When P replacing Se in a sheet of HfPtS3Se (doped with 25% phosphorus) is calculated with r²SCAN+D3(BJ) (remark: doubtful), the ionization energy is 6.4 eV. We ran r²SCAN on Ti substituting for Mo (next to 7 Mo, 6 Nb and 1 V) in NbVMo3 (space group C2/c) (1 in 18) and found that its energy of substitution is 0.1 eV. We ran HSE06 on a (110) film of Ba5Mg4Ga (about 9 Å thick ({110} on the underlying cubic axes), with Sn for the outermost Ga) and found that its work function is 2.6 eV. When a (0001)-cut slab of Co3Pd (approximately 8 Å thick, with Ni on the outermost Pd sites) is calculated with HSE06, the density of states within about 0.2 eV of the Fermi energy is 0.259 states/eV per atom, the spin polarization near the Fermi level is -26.29 % and the maximum local spin moment is 2.209 μB. We ran PET-OMAD-S (machine-learned potential) on a neutral Cu-on-Ag antisite defect (next to 6 Ag, 2 Al and 4 Cu) in Ag2CuAl2 (space group Imm2) (pure-element reservoirs, 35-atom supercell) and found that its formation energy is 0.2 eV. When the (100) surface of Fe3Ir (space group Pmmn) (6.0 Å film) is calculated with HISS (remark: doubtful), the density of states within about 0.2 eV of the Fermi energy is 0.317 states/eV per atom. We ran HSE06 on a (10-10)-oriented surface of Mg3PtAl3Ge2 (space group P-62m) (11.7 Å slab) and found that its work function is 3.9 eV. We ran SevenNet-l3i5 (machine-learned potential) on a neutral Te-on-Co antisite defect in CoTeBr (space group Pmmn) (pure-element reservoirs, 24-atom supercell) (remark: doubtful: it includes the strain energy of another functional's geometry) and found that its formation energy is 0.5 eV.